Computed values

formula, theory, electronic density of states near the Fermi level (within about 0.4 eV) [states/eV per atom]
gamma-pentatantalum trisilicide, DFT (PBE), 0.628